CdHgSTe [Pm], neutral mercury-on-cadmium antisite (Hg_Cd) (next to 2 S and 2 Te), 24-atom cell, chemical potentials of the pure elements by r²SCAN+D3(BJ)-ATM → formation energy 0.9 eV
AgMg5Sn4 [P4/mmm], neutral magnesium-on-tin antisite (Mg_Sn) (site 1 of 2), 40-atom cell, chemical potentials of the pure elements by r²SCAN+SOC (remark: doubtful: it includes the strain energy of another functional's geometry) → formation energy -0.1 eV
Ge5SiTa10 [F222], neutral germanium-site vacancy (V_Ge) (10-fold site), 32-atom cell, chemical potentials of the pure elements by PET-OMAD-S (machine-learned potential) → formation energy 3.7 eV
CuLa3O6 [Cmc21], neutral oxygen-site vacancy (V_O) (site 2 of 4), 40-atom cell, chemical potentials of the pure elements by HSE06 → formation energy -0.1 eV
S7SeSn3Zr [P3m1], neutral lithium at an interstitial site (Li_i), 36-atom cell, chemical potentials of the pure elements by LDA (remark: doubtful: it includes the strain energy of another functional's geometry) → formation energy -1.8 eV
Mn4MoTi [F-43m], neutral titanium-on-molybdenum antisite (Ti_Mo), 24-atom cell, chemical potentials of the pure elements by PET-OMat-S (machine-learned potential) → formation energy -0.7 eV
ScV2Ga4 [I4/mmm], neutral Ga vacancy, 28-atom cell, from the pure elements by r2SCAN → formation energy 2.5 eV
Sc3AsS2 [Immm], neutral S interstitial, 30-atom cell, from the pure elements by rMS-RPBEl (remark: doubtful: it includes the strain energy of another functional's geometry) → formation energy 3.0 eV
Au3In [Pm-3m], neutral indium-site vacancy (V_In), Au-rich limit, 32-atom supercell by PET-OMat-S (machine-learned potential) → formation energy 0.1 eV
Al6As5P [P-4m2], neutral arsenic-on-aluminum antisite (As_Al) (site 2 of 3), 48-atom cell, chemical potentials of the pure elements by HSE06 (remark: doubtful: it includes the strain energy of another functional's geometry) → formation energy 2.8 eV
P4Ru6Sc [P-6m2], neutral ruthenium-site vacancy (V_Ru) (4-fold site), 33-atom cell, chemical potentials of the pure elements by r²SCAN+SOC → formation energy 1.4 eV
O4S3Y4 [Amm2], neutral yttrium-site vacancy (V_Y) (site 1 of 3), 33-atom cell, chemical potentials of the pure elements by MACE-MPA-0 (machine-learned potential) → formation energy 8.7 eV